Simulation summary

When the reaction CHCHCCH* → CHCHCC* + H* on Ru(10-15) is calculated with RPBE//rev-vdW-DF2, the forward activation barrier from the adsorbed reactant is 0.43 eV. We ran rev-vdW-DF2 on the reaction RhCp(CO)2* → RhCp(CO)* + CO* on Rh(111) precovered with 1.3 (Cp) per nm² (1.57 nm² cell) (remark: this method missed its lab check on clean surfaces' barriers; it may split as it lands) and found that its forward activation barrier from the adsorbed reactant is 0.12 eV. When the surface reaction CH2N_ads → HCN_ads + H_ads on HfN(100), Hf/N termination is calculated with r2SCAN+rVV10//rev-vdW-DF2 (remark: the same calculation in rev-vdW-DF2 missed its lab check; the program warned about an electronic state), the forward activation barrier from the adsorbed reactant is 0.38 eV. When the surface reaction CH4_ads → CH3_ads + H_ads on CoSi2(110), Co/Si termination is calculated with optB88-vdW//rev-vdW-DF2 (remark: the same calculation in rev-vdW-DF2 missed its lab check), the forward activation barrier from the adsorbed reactant is 1.03 eV and the apparent activation barrier, referenced to the gas-phase reactant is 0.85 eV. When cleavage of hydrogen from surface-bound CH3OH, with CH2OH and H both staying adsorbed, on tetragonal MoSi2(112) terminated by silicon is calculated with rev-vdW-DF2 (remark: this method missed its lab check), the forward activation barrier from the adsorbed reactant is 1.70 eV and the apparent activation barrier, referenced to the gas-phase reactant is 1.00 eV. We ran optB88-vdW//rev-vdW-DF2 on splitting of surface-bound SiHOC(CH3)(CHC(CH3)(O)) into acac* and SiH* on the Ni/Si-terminated (111) facet of NiSi (acac: acetylacetonate) (remark: the same calculation in rev-vdW-DF2 missed its lab check) and found that its forward activation barrier from the adsorbed reactant is 0.64 eV. When the surface reaction CH3N(CH3)CCH2_ads → CH3N(CH3)CCH_ads + H_ads on NiAl(110), Al/Ni termination is calculated with rev-vdW-DF2 (remark: this method missed its lab check), the forward activation barrier from the adsorbed reactant is 0.82 eV. When the reaction CH2C(O)CC(CH)O* → CH2C(O)CCO* + CH* on Ir(211) is calculated with RPBE//rev-vdW-DF2, the forward activation barrier from the adsorbed reactant is 1.31 eV. When SiH3F(ads) → SiH3(ads) + F(ads) on the Mo(110) surface is calculated with rev-vdW-DF2 (remark: this method missed its lab check; it probably has a faster way to split), the forward activation barrier from the adsorbed reactant is 1.33 eV and the apparent activation barrier, referenced to the gas-phase reactant is -1.16 eV. When the elementary step CH3NCH2* → CH3NCH* + H* over the silicon-terminated (021) facet of C49-phase TiSi2 (axis convention a < c < b) is calculated with RPBE//rev-vdW-DF2, the forward activation barrier from the adsorbed reactant is 0.76 eV and the apparent activation barrier, referenced to the gas-phase reactant is 0.06 eV. We ran rev-vdW-DF2 on the reaction Al(CH3CH(CH2)CH3)F2* → Al(CH3CH(CH2)CH3)F* + F* on Al/Co-terminated CoAl(110) (remark: this method missed its lab check) and found that its forward activation barrier from the adsorbed reactant is 0.69 eV and its apparent activation barrier, referenced to the gas-phase reactant is -1.22 eV. When the reaction CH3C(CH2)CH2* → tmm* + H* on Cu(111) (tmm: trimethylenemethane) is calculated with RPBE//rev-vdW-DF2, the forward activation barrier from the adsorbed reactant is 1.25 eV. When the reaction SiIOC(CH3)(CHC(CH3)(O))* → SiOC(CH3)(CHC(CH3)(O))* + I* on Si-terminated IrSi(011) (axes b < a < c) is calculated with optB88-vdW//rev-vdW-DF2 (remark: the same calculation in rev-vdW-DF2 missed its lab check), the forward activation barrier from the adsorbed reactant is 0.62 eV. When surface decomposition of CH3CH2CH2* to CH3CH2CH* + H* on the Al termination of Al3Ti(110) is calculated with RPBE//rev-vdW-DF2, the forward activation barrier from the adsorbed reactant is 1.31 eV. We ran RPBE//rev-vdW-DF2 on Pt(CH2CHCH2)2 dissociation into Pt(CH2CHCH2) and CH2CHCH2 on the Si-terminated (011) surface of PtSi (lattice axes b < a < c) and found that its forward activation barrier from the adsorbed reactant is 0.40 eV and its apparent activation barrier, referenced to the gas-phase reactant is -2.01 eV. When the reaction COOH* → CO* + OH* on Mo/N-terminated β-Mo2N(001) is calculated with RPBE//rev-vdW-DF2, the forward activation barrier from the adsorbed reactant is 0.12 eV. We ran RPBE//rev-vdW-DF2 on the reaction RuF4* → RuF3* + F* on Al-terminated RuAl(100) precovered with 5.6 CH3 per nm² (1.07 nm² cell) (remark: the layer rearranges into a higher form than its reference, and a lower one may exist) and found that its forward activation barrier from the adsorbed reactant is 0.61 eV, its Ea,rev (from separately adsorbed products) is 2.05 eV and its change in transition-state energy from the clean surface, with both energies relative to the gas is 2.26 eV. We ran r2SCAN+rVV10//rev-vdW-DF2 on surface decomposition of CH3Cl* to CH3* + Cl* on the Si termination of NbSi2(10-12) (remark: the same calculation in rev-vdW-DF2 missed its lab check) and found that its forward activation barrier from the adsorbed reactant is 0.61 eV and its apparent activation barrier, referenced to the gas-phase reactant is 0.14 eV. We ran RPBE//rev-vdW-DF2 on the surface dissociation step AlBrCl₃* + * → AlCl₃* + Br* on Al/Sc-terminated Al₃Sc(111) and found that its forward activation barrier from the adsorbed reactant is 0.31 eV. We ran RPBE//rev-vdW-DF2 on the reaction Ti(CH3CH(CH3)O)2(NH2)* → Ti(CH3CH(CH3)O)2(NH)* + H* on N/Ti-terminated TiN(100) and found that its forward activation barrier from the adsorbed reactant is 0.94 eV. When the dissociation of adsorbed SiF into adsorbed F and adsorbed Si on the Si-terminated TaSi2(10-12) surface is calculated with RPBE//rev-vdW-DF2 (remark: the surface itself rearranges; the barrier may be too low, as DFT didn't follow the whole path; a much lower path may exist), the forward activation barrier from the adsorbed reactant is 1.34 eV. When CCCC* → CCC* + C* on Al-terminated Al3Ta(110) is calculated with RPBE//rev-vdW-DF2, the forward activation barrier from the adsorbed reactant is 1.45 eV.